Calculated properties

C₁₈H₁₀Cl₂ in P1̄, P = 2 GPa by HSE06+D3(BJ) → calculated smallest direct gap 1.621 eV, hole conductivity effective mass (directional harmonic mean) 2.195 mₑ
C2H6Hg in P21/c, +2.25% shear strain between [001] and [010] by vdW-DF2 → calculated smallest direct gap 4.443 eV
Ba2CdS3 in Pnma, +1.8% shear strain between [100] and [001] by PBEsol → calculated smallest direct gap 2.100 eV
MgCd₃Zn₂Se₆ in Cm, ε_biax = -1% in the (001) plane by sX-LDA → calculated smallest direct gap 1.694 eV
GeSeO in P3₁ by GLLB-SC → calculated smallest direct gap 3.022 eV
CdI2-type nickel dioxide, under uniaxial strain of +3% in the [0001] direction, other dimensions fixed by DD-r2SCANH → calculated smallest direct gap 2.656 eV
C₂P₂O₆Te₂ in C2/c, P = 6 GPa by HISS+SOC → calculated smallest direct gap 2.983 eV, hole conductivity effective mass (directional harmonic mean) 0.456 mₑ
AuGaCl₄ in I4̄ by HSE06 → calculated smallest direct gap 3.751 eV